{"compound": "GeSe2O6", "space_group": "Pa-3, #205", "system": "Sb-on-Ge substitution", "method": "r²SCAN with HSE06 band edges", "remark": "further charges may be stable", "zero-phonon line (ZPL) for hole capture at q = -1 [eV]": 4.05, "E_rel (h⁺ capture at q = -1) [eV]": 1.08, "mean phonon energy ħω for hole capture at q = -1 [meV]": 73, "lower limit on the Huang–Rhys factor for hole capture by a center of charge -1": 14.8, "classical hole capture barrier from the configuration coordinate diagram (initial charge -1) [eV]": 2.03, "peak emission energy Eem for hole capture at charge -1 (if radiative) [eV]": 2.97}